DFT results

| Crystal | Space group | Functional | Superconducting temperature by isotropic Eliashberg theory [K] |
|---|---|---|---|
| LaRh2Si2N | #139 | isotropic Eliashberg theory in PBEsol | 1.7 |
| LiPdBeAl | #216 | isotropic Eliashberg theory in PBEsol | 0.9 |